DFT results

Task: estimate the binary-encounter-Bethe (BEB) theory on Hartree-Fock orbitals with an ωB97M-V threshold result for gaseous WF4Cl (name: chlorotetrafluorotungsten) (remark: not checked against measurements; Hartree-Fock's electronic state may differ from DFT's).
Answer: total ionization cross section at an incident electron energy of 70 eV 9.15 Å², total ionization cross section at an incident electron energy of 100 eV 9.71 Å², total ionization cross section at an incident electron energy of 200 eV 8.76 Å², total ionization cross section at an incident electron energy of 500 eV 5.71 Å² and total ionization cross section at an incident electron energy of 1000 eV 3.62 Å²

Q: What does r2SCAN give for the basal-plane full screw dislocation in zinc(II) oxide [P6<sub>3</sub>mc] (Burgers vector 1/3⟨11-20⟩, line along ⟨11-20⟩, core structure: shuffle set, in the middle of a six-membered ring, dipole array with cores 16 Å apart) (remark: not checked against measurements)?
A: The d<sub>min</sub>(Zn-O) at the core is 1.96 Å and the d<sub>max</sub>(Zn–O) at the core is 2.06 Å.

Q: What does r²SCAN+rVV10 give for octafluorocyclobutane adsorbed on Ru(0001), with a full layer of H in fcc hollows (molecular adsorption, coverage 0.99 nm⁻²)?
A: The net QTAIM charge of the adsorbate is -0.05 e and the change in surface work function due to the adsorbate is -0.09 eV.

Q: What does HSE06 on r²SCAN geometries give for an O atom (bonded to 1 In and 3 Ga; 3.50 Å from the defect) at interstitial H (charge +1; as a hydroxyl; nearest metals Ga at 2.5 Å, Ga at 2.6 Å, In at 2.7 Å, Ga at 2.7 Å and In at 2.9 Å) in amorphous indium gallium oxide with an atomic In:Ga ratio of 1:2 (remark: such values missed their lab check; a learned potential made the glass; includes a lasting rearrangement of the glass)?
A: The ¹⁷O C_Q is 2.34 MHz.

Task: estimate the r2SCAN result for an O atom (bonded to 3 Zn; 3.25 Å from the defect) at an O vacancy holding two H (charge 0; as two H on metals; the missing O was bonded to 4 Zn; nearest metals Zn at 1.7 Å, Zn at 1.8 Å, Zn at 2.8 Å, Zn at 2.9 Å and Zn at 3.7 Å) in amorphous Ga-Zn oxide (Ga:Zn = 1:5) (remark: not checked against measurements; a learned potential made the glass; with the core hole its sign may differ).
Answer: ΔE<sub>B</sub>(O 1s, initial state) with respect to the pristine-film O average -0.62 eV and O 1s BE shift (initial state only, same atom, defective minus pristine) -0.12 eV

Task: estimate the HSE06-D3(BJ)//r²SCAN+rVV10 result for the etch step (*O)2SiF2 + H2O(g) + H2O(g) → (*O)SiF2(OH) + *OH + H2O(g) (H2O breaking the Si-O back bond, with a second H2O as the proton's relay; once the site has reacted with 1 HF) on SiO<sub>2</sub>(101) surface in the α-cristobalite phase with a silanol number of 4.9 OH/nm² (single silanols) (lateral cell size: 1.63 nm²).
Answer: calculated HOMO–LUMO gap of the thin slab before the step, including surface states 7.72 eV, slab valence band maximum (VBM) including surface states, relative to vacuum, before reaction -9.16 eV, pre-reaction lowest unoccupied energy level of the slab with respect to vacuum -1.44 eV, calculated thin-slab band gap including surface states after the reaction step and removal of any gaseous product 7.62 eV, E<sub>HOMO</sub> of the reacted slab (E<sub>vac</sub> = 0, any gas product removed) -8.98 eV and E<sub>LUMO</sub> of the reacted slab (E<sub>vac</sub> = 0, any gas product removed) -1.35 eV

Task: estimate the PBEsol on HSE06 geometries result for a Sb<sub>N</sub> center in gallium(III) nitride (charge +1, spin 1/2, about C1 symmetry, nucleus: Ga with 3 N at 1.89 to 1.91 Å and 1 Sb at 2.48 Å, 2.48 Å from the atom with the most spin).
Answer: ⁶⁹Ga quadrupole coupling constant 46.7 MHz and net unpaired spin inside the atomic Voronoi polyhedron 0.092 electrons

Task: estimate the transition-state theory on optB88-vdW//r²SCAN+rVV10 result for TiCl4 adsorbed on a full inhibitor layer of aniline (bound by aniline → C6H6N* + ½ H2; 4.5 per nm²) on bare (100) face of TiN (supercell area 1.78 nm², p<sub>gas</sub> = 10 Pa) (remark: not checked against measurements; its electronic state is in doubt; the adsorbed precursor has a lower state, perhaps behind a barrier; with estimated vibrations).
Answer: log10 of the equilibrium fractional coverage by the intact molecule at 250 °C, ignoring reactions -7.9